DFT results

Formula, Symmetry, Case, Functional, Remark, Result
AlGa3P4, P-43m, +3% biaxial strain in the (001) plane, PBE+D3(BJ), -, "E(ε) − E(0) 14.30 meV/atom; average in-plane normal stress (+ tensile, − compressive) 3.634 GPa"
WMo, Cmmm, "+1.5% uniaxial strain along [001], other dimensions held", PBE, doubtful, E(ε) − E(0) 4.876 meV/atom
AlGaIn2N6Sc2, No. 6, under biaxial strain of -1% in the (010) plane, PET-MAD-S 1.6 (machine-learned potential), -, "E(ε) − E(0) 3.090 meV/atom; average in-plane normal stress (+ tensile, − compressive) -4.704 GPa"
ordered Hf0.5Zr0.5Sn2S6, -, "two-dimensional crystal, uniaxial strain εxx = +1%, x ∥ shortest lattice vector", MACE-MPA-0 (machine-learned potential), -, E(ε) − E(0) 0.811 meV/atom; uniaxial stress (tension positive) 0.644 N/m
CCaFKO3, No. 187, "-3.6% biaxial strain in (0001), no Poisson relaxation", WC, -, "E(ε) − E(0) 18.91 meV/atom; average in-plane normal stress (+ tensile, − compressive) -6.627 GPa"
zinc-blende TeZn, -, under biaxial strain of -0.5% in the (001) plane, PET-OMat-S (machine-learned potential), -, "E(ε) − E(0) 0.247 meV/atom; average in-plane normal stress (+ tensile, − compressive) -0.262 GPa"
Al5AsGaPSb4, No. 6, under biaxial strain of -0.75% in the (100) plane, PET-OMat-S (machine-learned potential), -, "E(ε) − E(0) 1.067 meV/atom; average in-plane normal stress (+ tensile, − compressive) -0.847 GPa"
artroeite (AlF3H2O2Pb), -, under biaxial strain of +1.2% in the (001) plane, PBE, -, "E(ε) − E(0) 0.768 meV/atom; average in-plane normal stress (+ tensile, − compressive) 0.954 GPa"
ordered W0.5Mo0.5Se2, No. 187, under biaxial strain of -0.75% in the (0001) plane, PET-OMat-S+D3(BJ) (machine-learned potential), -, "E(ε) − E(0) 1.516 meV/atom; average in-plane normal stress (+ tensile, − compressive) -1.654 GPa"
thiospinel CuS4Ti2, No. 227, under biaxial strain of -1% in the (001) plane, LDA, -, "E(ε) − E(0) 1.602 meV/atom; average in-plane normal stress (+ tensile, − compressive) -1.601 GPa"
ordered MoSSe0.25Te0.75, No. 8, under biaxial strain of +1.6% in the (100) plane, PBE+D3(BJ), -, "E(ε) − E(0) 6.603 meV/atom; average in-plane normal stress (+ tensile, − compressive) 3.318 GPa"
ordered In0.8Ga0.2P0.8As0.2, No. 8, "+2% biaxial strain in (001), no Poisson relaxation", SevenNet-l3i5 (machine-learned potential), -, "E(ε) − E(0) 8.617 meV/atom; average in-plane normal stress (+ tensile, − compressive) 2.535 GPa"